Calculated properties

Li7Zn5Ge3 (Fmm2) was studied in r²SCAN, where its flat-surface absorptance averaged over the solar spectrum equals 43 %, its LSPR quality factor −ε′/ε″ (λ = 633 nm) equals 0.20, its R(633 nm) equals 37 %, its visible light transmission (VLT) at 10 nm film thickness equals 55 %, its ΔR between polarizations at 633 nm equals 14 points and its intermediate-to-maximum principal plasma frequency ratio equals 1.
Pd2AuBi (Fm-3m) was studied in r²SCAN, where its flat-surface absorptance averaged over the solar spectrum equals 39 %, its LSPR quality factor −ε′/ε″ (λ = 633 nm) equals 0.00, its R(633 nm) equals 54 % and its visible light transmission (VLT) at 10 nm film thickness equals 23 %.
MgCu3Al4Sn (I-4m2) was studied in r²SCAN, where its flat-surface absorptance averaged over the solar spectrum equals 32 %, its LSPR quality factor −ε′/ε″ (λ = 800 nm) equals 1.03, its R(800 nm) equals 69 %, its visible light transmission (VLT) at 10 nm film thickness equals 24 %, its ΔR between polarizations at 800 nm equals 5 points and its intermediate-to-maximum principal plasma frequency ratio equals 1.
Within r²SCAN, BaPtP (P-6m2) is found to have a flat-surface absorptance averaged over the solar spectrum of 48 %, a LSPR quality factor −ε′/ε″ (λ = 800 nm) of 0.43, a R(800 nm) of 59 %, a visible light transmission (VLT) at 10 nm film thickness of 56 %, a ΔR between polarizations at 800 nm of 37 points and an intermediate-to-maximum principal plasma frequency ratio of 1.
Ba3Bi4I2 (I4/mmm) was studied in r²SCAN, where its flat-surface absorptance averaged over the solar spectrum equals 40 %, its LSPR quality factor −ε′/ε″ (λ = 633 nm) equals 0.73, its R(633 nm) equals 64 %, its visible light transmission (VLT) at 10 nm film thickness equals 77 % and its ΔR between polarizations at 633 nm equals 57 points.
Within r²SCAN, BaAlSi (P-6m2) is found to have a flat-surface absorptance averaged over the solar spectrum of 61 %, a LSPR quality factor −ε′/ε″ (λ = 532 nm) of 0.00, a R(532 nm) of 36 %, a visible light transmission (VLT) at 10 nm film thickness of 38 % and a ΔR between polarizations at 532 nm of 12 points.
Within r²SCAN, Mg2RhAl (F-43m) is found to have a flat-surface absorptance averaged over the solar spectrum of 36 %, a LSPR quality factor −ε′/ε″ (λ = 633 nm) of 0.00, a R(633 nm) of 33 %, a visible light transmission (VLT) at 10 nm film thickness of 42 %, a ΔR between polarizations at 633 nm of 0 points and an intermediate-to-maximum principal plasma frequency ratio of 1.
LiAu2Zn (Fm-3m) was studied in r²SCAN, where its flat-surface absorptance averaged over the solar spectrum equals 15 %, its LSPR quality factor −ε′/ε″ (λ = 633 nm) equals 2.49, its R(633 nm) equals 85 % and its visible light transmission (VLT) at 10 nm film thickness equals 34 %.
Pb2SbTe (R-3m) was studied in r²SCAN, where its flat-surface absorptance averaged over the solar spectrum equals 32 %, its LSPR quality factor −ε′/ε″ (λ = 300 nm) equals 2.11, its R(300 nm) equals 74 %, its visible light transmission (VLT) at 10 nm film thickness equals 10 % and its ΔR between polarizations at 300 nm equals 1 points.
YCo4B4 (P42/nmc) was studied in r²SCAN, where its flat-surface absorptance averaged over the solar spectrum equals 43 %, its LSPR quality factor −ε′/ε″ (λ = 633 nm) equals 0.03, its R(633 nm) equals 59 %, its ΔR between polarizations at 633 nm equals 7 points and its intermediate-to-maximum principal plasma frequency ratio equals 1.
YPoSe (Immm) was studied in r2SCAN+rVV10, where its flat-surface absorptance averaged over the solar spectrum equals 57 %, its LSPR quality factor −ε′/ε″ (λ = 633 nm) equals 0.00, its R(633 nm) equals 45 %, its visible light transmission (VLT) at 10 nm film thickness equals 71 % and its ΔR between polarizations at 633 nm equals 50 points.
Ta5AlC4 (R-3m) was studied in r²SCAN, where its flat-surface absorptance averaged over the solar spectrum equals 41 %, its LSPR quality factor −ε′/ε″ (λ = 633 nm) equals 0.09, its R(633 nm) equals 57 %, its visible light transmission (VLT) at 10 nm film thickness equals 25 % and its ΔR between polarizations at 633 nm equals 16 points.
Within r²SCAN, CsCl-type LuRh is found to have a flat-surface absorptance averaged over the solar spectrum of 39 %, a LSPR quality factor −ε′/ε″ (λ = 633 nm) of 0.60, a R(633 nm) of 58 % and a visible light transmission (VLT) at 10 nm film thickness of 45 %.
ThRu3C (Pm-3m) was studied in r²SCAN, where its flat-surface absorptance averaged over the solar spectrum equals 50 %, its LSPR quality factor −ε′/ε″ (λ = 633 nm) equals 0.00, its R(633 nm) equals 45 % and its visible light transmission (VLT) at 10 nm film thickness equals 27 %.
Within r²SCAN, Ba2Rh3Ir (R-3m) is found to have a flat-surface absorptance averaged over the solar spectrum of 39 %, a LSPR quality factor −ε′/ε″ (λ = 633 nm) of 0.29, a R(633 nm) of 61 %, a visible light transmission (VLT) at 10 nm film thickness of 26 %, a ΔR between polarizations at 633 nm of 10 points and a ⟨ε2^inter⟩ (λ = 800–2500 nm) of 45.1.
CuGa (P213) was studied in r²SCAN, where its flat-surface absorptance averaged over the solar spectrum equals 23 %, its LSPR quality factor −ε′/ε″ (λ = 633 nm) equals 0.73, its R(633 nm) equals 76 %, its visible light transmission (VLT) at 10 nm film thickness equals 10 %, its ΔR between polarizations at 633 nm equals 0 points and its intermediate-to-maximum principal plasma frequency ratio equals 1.
SrMgCd2 (Fm-3m) was studied in r²SCAN, where its flat-surface absorptance averaged over the solar spectrum equals 28 %, its LSPR quality factor −ε′/ε″ (λ = 300 nm) equals 0.64, its R(300 nm) equals 50 % and its visible light transmission (VLT) at 10 nm film thickness equals 40 %.
Within r²SCAN, YZnSb (P63/mmc) is found to have a flat-surface absorptance averaged over the solar spectrum of 41 %, a LSPR quality factor −ε′/ε″ (λ = 555 nm) of 0.41, a R(555 nm) of 63 %, a visible light transmission (VLT) at 10 nm film thickness of 30 % and a ΔR between polarizations at 555 nm of 3 points.
PdTe3Se2 (P-3m1) was studied in r2SCAN+rVV10, where its flat-surface absorptance averaged over the solar spectrum equals 22 %, its LSPR quality factor −ε′/ε″ (λ = 633 nm) equals 1.27, its R(633 nm) equals 81 %, its visible light transmission (VLT) at 10 nm film thickness equals 20 %, its ΔR between polarizations at 633 nm equals 1 points and its ⟨ε2^inter⟩ (λ = 800–2500 nm) equals 88.0.
Within r²SCAN, LiMgCdIn (F-43m) is found to have a flat-surface absorptance averaged over the solar spectrum of 28 %, a LSPR quality factor −ε′/ε″ (λ = 250 nm) of 3.98, a R(250 nm) of 84 %, a visible light transmission (VLT) at 10 nm film thickness of 9 %, a ΔR between polarizations at 250 nm of 0 points and an intermediate-to-maximum principal plasma frequency ratio of 1.
Within r²SCAN, Li2In3 (P4/mmm) is found to have a flat-surface absorptance averaged over the solar spectrum of 15 %, a LSPR quality factor −ε′/ε″ (λ = 532 nm) of 2.33, a R(532 nm) of 85 %, a visible light transmission (VLT) at 10 nm film thickness of 19 %, a ΔR between polarizations at 532 nm of 1 points and an intermediate-to-maximum principal plasma frequency ratio of 1.
PtZnSn (F-43m) was studied in r2SCAN+rVV10, where its flat-surface absorptance averaged over the solar spectrum equals 22 % and its intermediate-to-maximum principal plasma frequency ratio equals 1.
Within r²SCAN, L12 LuPt3 (Pm-3m) is found to have a flat-surface absorptance averaged over the solar spectrum of 44 %, a LSPR quality factor −ε′/ε″ (λ = 633 nm) of 0.00, a R(633 nm) of 46 %, a visible light transmission (VLT) at 10 nm film thickness of 14 %, a ΔR between polarizations at 633 nm of 0 points and an intermediate-to-maximum principal plasma frequency ratio of 1.
Within r²SCAN, YCo2Si2 (I4/mmm) is found to have a flat-surface absorptance averaged over the solar spectrum of 45 %, a LSPR quality factor −ε′/ε″ (λ = 633 nm) of 0.19, a R(633 nm) of 49 %, a ΔR between polarizations at 633 nm of 23 points and an intermediate-to-maximum principal plasma frequency ratio of 0.68.
Within r²SCAN, PtCdSn (F-43m) is found to have a flat-surface absorptance averaged over the solar spectrum of 26 %, a LSPR quality factor −ε′/ε″ (λ = 633 nm) of 2.39, a R(633 nm) of 81 % and a visible light transmission (VLT) at 10 nm film thickness of 58 %.
thorium diboride (ThB2) (P6/mmm) was studied in r²SCAN, where its flat-surface absorptance averaged over the solar spectrum equals 42 %, its LSPR quality factor −ε′/ε″ (λ = 633 nm) equals 0.00, its R(633 nm) equals 53 % and its visible light transmission (VLT) at 10 nm film thickness equals 18 %.
Within r²SCAN, Chevrel-phase BaMo6S8 (wavelength: 555, thickness: 200) is found to have a flat-surface absorptance averaged over the solar spectrum of 64 %, a visible light transmission (VLT) at 200 nm film thickness of 1 %, a width of the energy window where the principal components of Re ε differ in sign of 0.00 eV and a ΔR between polarizations at 555 nm of 1 points.
Within r²SCAN, YCu (Cmcm) is found to have a flat-surface absorptance averaged over the solar spectrum of 38 %, a LSPR quality factor −ε′/ε″ (λ = 555 nm) of 0.84, a R(555 nm) of 58 %, a visible light transmission (VLT) at 10 nm film thickness of 41 %, a ΔR between polarizations at 555 nm of 35 points and an intermediate-to-maximum principal plasma frequency ratio of 0.91.
CaLuNi (Pmmn) was studied in r²SCAN, where its flat-surface absorptance averaged over the solar spectrum equals 37 %, its LSPR quality factor −ε′/ε″ (λ = 633 nm) equals 0.69, its R(633 nm) equals 63 %, its visible light transmission (VLT) at 10 nm film thickness equals 39 %, its ΔR between polarizations at 633 nm equals 4 points and its ⟨ε2^inter⟩ (λ = 800–2500 nm) equals 30.1.
BaPdAl2 (Cmcm) was studied in r²SCAN, where its flat-surface absorptance averaged over the solar spectrum equals 44 %, its LSPR quality factor −ε′/ε″ (λ = 633 nm) equals 0.28, its R(633 nm) equals 48 %, its visible light transmission (VLT) at 10 nm film thickness equals 45 % and its ΔR between polarizations at 633 nm equals 16 points.
PbNbS2 (P63/mmc) was studied in r2SCAN+rVV10, where its flat-surface absorptance averaged over the solar spectrum equals 52 %, its LSPR quality factor −ε′/ε″ (λ = 633 nm) equals 0.00 and its R(633 nm) equals 38 %.
Within r²SCAN, Mg6PdCu2 (I4/mmm) is found to have a flat-surface absorptance averaged over the solar spectrum of 22 %, a LSPR quality factor −ε′/ε″ (λ = 633 nm) of 0.94, a R(633 nm) of 76 % and a visible light transmission (VLT) at 10 nm film thickness of 22 %.